{"compound": "Mg₁₆Co₁₅PtGe₁₆ (magnesium cobalt platinum germanide)", "space_group": "I-42m", "method": "r2SCAN meta-GGA", "maximum atomic magnetic moment μ_max [μB]": 0.58, "saturation magnetisation μ_0M_s [T]": 0.00, "magnitude of the spin polarization at the Fermi level [%]": 1}
{"compound": "RuAs (ruthenium arsenide)", "space_group": "Pnma", "method": "r2SCAN meta-GGA", "crystal density [g/cm3]": 9.60, "decomposition energy (negative if stable) [meV/atom]": 32, "E_coh [eV/atom]": 4.89, "density of states at the Fermi level [per eV per atom]": 0.17}
{"compound": "Hf₇NbO₁₆ (hafnium niobium oxide)", "space_group": "P1", "method": "r2SCAN0", "crystal density [g/cm3]": 9.73, "decomposition energy (negative if stable) [meV/atom]": 8}
{"compound": "NaPd₃O₄ (sodium palladium oxide)", "space_group": "Pm-3n", "system": "(211) surface plane, slab: large", "method": "r2SCAN meta-GGA", "r2SCAN-calculated adsorption energy E_ads for OH [eV]": 0.06}
{"compound": "InV₃O₉ (indium vanadium oxide)", "space_group": "C2/c", "method": "r2SCAN+U", "volume [Å³/atom]": 16.7}
{"compound": "La₂Au₃Ge (lanthanum gold germanide)", "space_group": "Fmmm", "method": "r2SCAN meta-GGA", "ΔHf [eV/atom]": -0.92}
{"compound": "BaNi₄O₈ (barium nickel oxide)", "space_group": "R-3m", "method": "r2SCAN+U", "energy to create one oxygen vacancy on a crystal facet [eV]": 1.17}
{"compound": "CuGaSeS", "space_group": "I212121", "method": "an optimally tuned hybrid (PBE-based, with a spin-orbit correction)", "theoretical optimally tuned hybrid-functional separation between the lowest direct gap and the fundamental gap [eV]": 0.00}
{"compound": "Mg₃BN₃", "space_group": "P6₃/mmc", "method": "an optimally tuned hybrid (PBE-based)", "theoretical optimally tuned hybrid-functional separation between the lowest direct gap and the fundamental gap [eV]": 0.00, "tuned amount of Fock exchange in the short range [%]": 28.1, "position variance ⟨r²⟩ − ⟨r⟩² of the tuning Wannier function [Å²]": 1.44}
{"compound": "KCuSn3", "space_group": "I4mm", "system": "no spin", "method": "r2SCAN+rVV10", "volume [Å³/atom]": 25.8}
{"compound": "In24Al8AsP31", "space_group": "R3m", "method": "r2SCANh", "volume [Å³/atom]": 24.2}
{"compound": "ZrCaGeO₅", "space_group": "P-1", "method": "r2SCAN meta-GGA", "r2SCAN-calculated ε_inf": 3.65}
{"compound": "MnCo3", "space_group": "Fm-3m", "system": "(331) surface", "method": "r2SCAN meta-GGA", "work function [eV]": 4.45}
{"compound": "YSBr", "space_group": "Pmmn", "system": "(010) surface, atoms: as cut", "method": "r2SCAN+rVV10", "E_vac − E_VBM (semilocal DFT) [eV]": 5.58, "CBM depth below vacuum (semi-local functional) [eV]": 2.37}
{"compound": "GdSi₂ (gadolinium silicide)", "space_group": "P6/mmm", "method": "r2SCAN meta-GGA", "ΔHf [eV/atom]": -0.57}
{"compound": "ReSbO₆", "space_group": "P4/mmm", "method": "r2SCAN meta-GGA", "volume [Å³/atom]": 13.7}
{"compound": "Bi₁₁Sr₈SbO₃₈", "space_group": "P2", "method": "r2SCANh", "theoretical band gap including spin-orbit coupling [eV]": 1.61, "crystal density [g/cm3]": 6.87, "decomposition energy (negative if stable) [meV/atom]": 69}
{"compound": "Pr-Ag-Sn compound Pr₃Ag₄Sn₄", "space_group": "Immm", "method": "r2SCAN meta-GGA", "ΔHf [eV/atom]": -0.62}
{"compound": "VHSe2", "space_group": "R3m", "method": "r2SCAN+rVV10", "net magnetization [Bohr magnetons per atom]": 0.00}
{"compound": "GdScO3", "space_group": "P63cm", "method": "HSE06 hybrid DFT", "theoretical energy band gap [eV]": 4.82}
{"compound": "Ag₂Zn₃F₈ (silver zinc fluoride)", "space_group": "C2/m", "method": "r2SCAN meta-GGA", "net magnetization [Bohr magnetons per atom]": 0.00}
{"compound": "Fe₂Co₅Ge (iron cobalt germanide)", "space_group": "Pbam", "system": "(010) surface plane", "method": "r2SCAN meta-GGA", "work function [eV]": 4.63}
{"compound": "Ba2Sc2O5", "space_group": "Ima2", "method": "r2SCAN+rVV10", "bulk modulus B [GPa]": 111}
{"compound": "La₂AlN₃ (lanthanum aluminum nitride)", "space_group": "C2/c", "system": "(010) surface plane", "method": "r2SCAN meta-GGA", "ionization energy [eV]": 2.35}
{"compound": "ordered Hg₀.₂₅Zn₀.₇₅Te", "space_group": "Pmn2₁", "system": "P dopant on a Te site", "method": "the study of a defect (r2SCAN+rVV10, against HSE06's band edges)", "defect formation enthalpy at mid-gap EF under the growth conditions most favourable to the defect [eV]": 0.34, "defect formation energy at mid-gap on the lowest-energy site under the most favorable growth conditions [eV]": 0.34}
{"compound": "ZnCuAgGeTe₄", "space_group": "I-4", "method": "r2SCAN meta-GGA", "r2SCAN-calculated ε_inf": 12.95}
{"compound": "Nb₅Ge₄ (niobium germanide)", "space_group": "Pnma", "system": "(101) surface plane", "method": "r2SCAN meta-GGA", "work function [eV]": 4.23}
{"compound": "LiGeSbTe₃(100) surface", "space_group": "Cm", "method": "r2SCAN+rVV10", "surface energy σ [J/m²]": 0.37}
{"compound": "TiTa₃N₆ (titanium tantalum nitride)", "space_group": "P2₁/m", "method": "r2SCAN meta-GGA", "volume [Å³/atom]": 10.6}
{"compound": "BaAuO₂ (barium gold oxide)", "space_group": "C2/m", "method": "r2SCAN meta-GGA", "volume [Å³/atom]": 18.1}
{"compound": "W5Se2", "space_group": "I4/mmm", "system": "(001) surface", "method": "r2SCAN+rVV10", "surface energy σ [J/m²]": 0.30}
{"compound": "HfTa2C3", "space_group": "Immm", "method": "r2SCAN+rVV10", "shear modulus [GPa]": 228, "Young's modulus E [GPa]": 551}